DFT results

Rb2ZnH4 (#139)
functional: LDA
hole mass (harmonic mean over directions): 0.477 m_e
shear modulus (Hill average): 15.15 GPa
Young's modulus (Hill average): 37.84 GPa
elastic constant C11: 50.90 GPa
elastic constant C12: 21.93 GPa

SnZnSe2 (#8)
functional: BEEF-vdW
hole mass (harmonic mean over directions): 0.869 m_e

SrSiSO6 (P312)
functional: PBEsol+D3(BJ)
remark: doubtful
hole mass (harmonic mean over directions): 5.852 m_e

LaAuS2 (#51)
functional: r2SCAN
remark: doubtful: the gap is so narrow that the bands may be inverted
hole mass (harmonic mean over directions): 0.525 m_e

Na2ScGaS4 (#82)
functional: r2SCAN
remark: doubtful
hole mass (harmonic mean over directions): 3.020 m_e

AgAlTe2 (P-4m2)
functional: r2SCAN
hole mass (harmonic mean over directions): 0.292 m_e

CsRbPb2Br6 (#31)
functional: optB86b-vdW
hole mass (harmonic mean over directions): 1.532 m_e

LiAgZnGeTe4 (#82)
functional: r2SCAN
hole mass (harmonic mean over directions): 0.251 m_e
highest zone-centre vibration of the computed cell: 342.6 cm⁻¹
energy of mixing from Li2ZnGeTe4 and Ag2ZnGeTe4 in the I-42m structure: -1.950 meV/atom

RbAuF6 (R-3)
functional: r2SCAN
hole mass (harmonic mean over directions): 4.589 m_e

BeZnS2 (#122)
functional: GLLB-SC
hole mass (harmonic mean over directions): 0.487 m_e

Lu4S4TeSe (#12)
functional: r2SCAN
hole mass (harmonic mean over directions): 0.681 m_e
highest zone-centre vibration of the computed cell: 334.4 cm⁻¹
energy of mixing from Lu2S2Se and Lu2S2Te in the Immm structure: 13.11 meV/atom

CuCNTe (P63mc)
functional: r2SCAN
hole mass (harmonic mean over directions): 0.378 m_e

K2La2SSe3 (#156)
functional: r2SCAN
remark: doubtful
hole mass (harmonic mean over directions): 0.858 m_e

Zn3SeTeS (#9)
functional: LDA
remark: doubtful
hole mass (harmonic mean over directions): 0.226 m_e

CsNbS2 (#187)
functional: MGGAC
hole mass (harmonic mean over directions): 0.522 m_e

MgMoO4 (P21/c)
functional: r2SCAN+D3(BJ)-ATM
remark: doubtful
hole mass (harmonic mean over directions): 3.675 m_e

Cs2K2AgAuSb2 (#2)
functional: r2SCAN+D3(BJ)-ATM
hole mass (harmonic mean over directions): 3.165 m_e

CsScS2 (#15)
functional: LDA
hole mass (harmonic mean over directions): 1.460 m_e

In3AlGaSb5 (#8)
functional: HSE06
hole mass (harmonic mean over directions): 0.096 m_e
energy of mixing from In3Ga2Sb5 and In3Al2Sb5 in the Cm structure: 0.359 meV/atom

NaLiZrF6 (#149)
functional: LDA (VWN)
remark: doubtful
hole mass (harmonic mean over directions): 6.506 m_e

KBiSTe (R3m)
functional: r2SCAN
remark: doubtful
hole mass (harmonic mean over directions): 2.177 m_e

AgCuZnTiSe4 (#82)
functional: TASK
hole mass (harmonic mean over directions): 1.053 m_e

C2S (#70)
functional: r2SCAN
remark: doubtful
hole mass (harmonic mean over directions): 1.661 m_e

RbKNaAs (#216)
functional: SCAN+rVV10
hole mass (harmonic mean over directions): 0.424 m_e

ordered In0.6Al0.4P (#160)
functional: r2SCAN+D3(BJ)-ATM
hole mass (harmonic mean over directions): 0.280 m_e

MgZn4Te5 (I-4)
functional: LDA
hole mass (harmonic mean over directions): 0.207 m_e

Sr2MgSbAs (#36)
functional: AK13
hole mass (harmonic mean over directions): 0.623 m_e

InGaSb2O8 (P-1)
functional: LDA
hole mass (harmonic mean over directions): 1.589 m_e
highest zone-centre vibration of the computed cell: 750.5 cm⁻¹

AgCd2AlTe4 (#121)
functional: LDA
hole mass (harmonic mean over directions): 0.197 m_e

KRb2TeF (#123)
functional: LDA
hole mass (harmonic mean over directions): 0.547 m_e

strontium nitride bromide (#160)
functional: v2-sregTM
remark: doubtful
hole mass (harmonic mean over directions): 3.572 m_e

SnSiGe3O9 (#5)
functional: r2SCAN
hole mass (harmonic mean over directions): 2.670 m_e
highest zone-centre vibration of the computed cell: 960.4 cm⁻¹